Simulation summary

Crystal & System & Method & Remark & Thermochemical reaction threshold ΔE(0 K) [eV] \\
\hline
gas-phase dissociative electron attachment e⁻ + AlMeBr → AlBr⁻ + CH3 & - & r²SCAN-D4//ωB97X-D3(BJ) & not checked against measurements & 1.16 \\
AsH⁻ + H dissociation channel of electron attachment to an isolated AsH$_2$ molecule & - & B2GP-PLYP-D3(BJ)//ωB97X-D3(BJ) & not checked against measurements & 1.88 \\
CrO$_2$(NH$_2$)⁻ + NH$_2$⁺ ion-pair channel of gas-phase CrO$_2$(NH$_2$)$_2$ under electron impact & - & CCSD(T)//ωB97X-D3(BJ) & not checked against measurements; some of this molecule's thresholds have a large triples correction; a structure keeps a stray imaginary mode & 12.11 \\
ionizing collision of an electron with a free ZrHF$_2$ molecule producing ZrF$_2$ + H⁺ + 2e & - & PBE0-D3(BJ)//ωB97X-D3(BJ) & not checked against measurements; a ground state's spin is unsure & 16.72 \\
electron attachment to an isolated CF$_3$NF$_2$ molecule with dissociation into neutral CF$_3$ and the NF$_2$⁻ anion & parent molecule: pentafluoromethylamine & PBE0-D3(BJ)//ωB97X-D3(BJ) & not checked against measurements & 1.63 \\
gas-phase dissociative ionization e⁻ + SiH(OMe) → SiH + OCH3⁺ (rearranged) + 2 e⁻ & - & B2GP-PLYP-D3(BJ)//ωB97X-D3(BJ) & not checked against measurements & 11.81 \\
gas-phase dissociative ionization e⁻ + InF3(py) → InF3 + pyridine⁺ + 2 e⁻ & py: pyridine & r²SCAN-D4//ωB97X-D3(BJ) & not checked against measurements & 10.42 \\
the gas-phase ion-pair formation e⁻ + TiCl(NH2) → Ti(NH2)⁺ + Cl⁻ + e⁻ & - & PBE0-D3(BJ)//ωB97X-D3(BJ) & not checked against measurements & 7.78 \\
gas-phase ion-pair formation e⁻ + aniline → Ph⁺ + NH2⁻ + e⁻ & - & PBE0-D3(BJ)//ωB97X-D3(BJ) & not checked against measurements & 12.11 \\
gas-phase ion-pair formation e⁻ + BH2Et → BHEt⁺ + H⁻ + e⁻ & - & PBE0-D3(BJ)//ωB97X-D3(BJ) & not checked against measurements & 10.60 \\
Br⁻ formation from gaseous PH$_2$Br by electron-induced ion-pair dissociation, leaving PH$_2$⁺ & - & CCSD(T)//ωB97X-D3(BJ) & not checked against measurements & 9.18 \\
ionizing collision of an electron with a free OF$_2$ molecule producing OF + F⁺ + 2e & - & r²SCAN-D4//ωB97X-D3(BJ) & not checked against measurements & 19.22 \\
gas-phase DEA channel GaH$_2$(OH) + e⁻ → GaH$_2$⁻ + OH & - & ωB97M-V//ωB97X-D3(BJ) & not checked against measurements & 3.38 \\
gas-phase dissociative electron attachment e⁻ + ZnMe(SH) → ZnMe⁻ + SH & - & ωB97M-V//ωB97X-D3(BJ) & not checked against measurements & 2.91 \\
the gas-phase dissociative electron attachment e⁻ + AsO2Br → AsOBr⁻ + O & - & r²SCAN-D4//ωB97X-D3(BJ) & not checked against measurements & 1.12 \\
Cl-atom loss on electron ionization of gaseous MgClI (products: MgI⁺ + Cl + 2 e⁻) & - & PBE0-D3(BJ)//ωB97X-D3(BJ) & not checked against measurements & 12.09 \\
gas-phase dissociative electron attachment e⁻ + Mo(CNMe) → Mo⁻ + CNMe & CNMe: methyl isocyanide & ωB97M-V//ωB97X-D3(BJ) & not checked against measurements; a ground state's spin is unsure & -0.14 \\
dissociative electron capture by gaseous RuO$_2$Cl$_2$ to give RuOCl$_2$ + O⁻ & - & B2GP-PLYP-D3(BJ)//ωB97X-D3(BJ) & not checked against measurements; a ground state's spin is unsure & 2.77 \\
gas-phase dissociative electron attachment e⁻ + ZnMe(SiCl3) → Zn(SiCl3)⁻ + CH3 & - & r²SCAN-D4//ωB97X-D3(BJ) & not checked against measurements & 0.59 \\
gas-phase dissociative electron attachment e⁻ + GeCp(OH) → GeCp + OH⁻ & - & r²SCAN-D4//ωB97X-D3(BJ) & not checked against measurements & 2.64 \\
O⁻ formation from gaseous PtO$_3$ by electron-induced ion-pair dissociation, leaving PtO$_2$⁺ & - & r²SCAN-D4//ωB97X-D3(BJ) & not checked against measurements; the double hybrid and the other functionals disagree & 13.11 \\
formation of the ion–neutral complex CF$_3$C(O)C(CF$_3$)$_2$⁺ from C$_5$F$_{10}$O by electron impact in the gas phase (other products: F + 2e⁻) & parent molecule: perfluoro(3-methyl-2-butanone) & ωB97M-V//ωB97X-D3(BJ) & - & 12.15 \\
gas-phase dissociative electron attachment e⁻ + Si(NH2)(NMe2)2 → Si(NH2)(NMe2) + NMe2⁻ & - & ωB97M-V//ωB97X-D3(BJ) & not checked against measurements & 1.25 \\
gas-phase dissociative ionization e⁻ + Rh(allyl)(CO)2 → Rh(allyl)(CO)⁺ + CO + 2 e⁻ & - & ωB97M-V//ωB97X-D3(BJ) & not checked against measurements; far from the other functionals & 9.04 \\